Calculations on ordered HgSe₀.₇₅Te₀.₂₅ (P3m1) (using the Cd₄Se₃Te cell parameters) with Stillinger-Weber (force field) yield an elastic stiffness constant C44 of 15.71 GPa, a VRH Poisson's ratio of 0.348, an aggregate compressional wave velocity V_P of 2.936 km/s, an aggregate shear-wave velocity V_S of 1.417 km/s and a θ_D^el of 154.1 K.
Calculations on ordered InTe₀.₅S₀.₅ (R-3m) with PET-OMAD-S (machine-learned potential) yield an elastic stiffness constant C44 of 20.86 GPa, a VRH Poisson's ratio of 0.350, an aggregate compressional wave velocity V_P of 3.446 km/s, an aggregate shear-wave velocity V_S of 1.657 km/s and a θ_D^el of 188.7 K.
Calculations on MoZrCN (P4/mmm) (using the HfZrCN cell parameters) with PET-OMAD-S (machine-learned potential) yield an elastic stiffness constant C44 of 90.80 GPa, a VRH Poisson's ratio of 0.263, an aggregate compressional wave velocity V_P of 6.845 km/s, an aggregate shear-wave velocity V_S of 3.882 km/s and a θ_D^el of 561.2 K.
With PBE+D3(BJ), we obtain for LiPO3 (R3m) an elastic stiffness constant C44 of -2.03 GPa.